Calculated properties

crystal  case  method  remark  IP (surface with the higher vacuum level) [eV]  ionisation potential referenced to the lower of the two faces' vacuum levels [eV]  χ (face with higher E_vac) [eV]  EA (lower-vacuum-level face) [eV]  computed bandgap energy (counting any surface states) [eV]
a free-standing (100) film of 8 cation layers cut from tetragonal (P42/nmc) Hf0.5Zr0.5O2  indexed on a 3.6 × 3.6 × 5.2 Å cell, Hf and Zr in alternate planes, with 1 × (3 O replaced by 2 N) on each face per 37 Å² cell  one-shot HSE06 on r2SCAN+rVV10 orbitals and geometries  not checked against measurements; it may have no barrier to the lower form; only metastable; the k-mesh can miss a band edge  6.25  6.03  1.83  1.60  4.42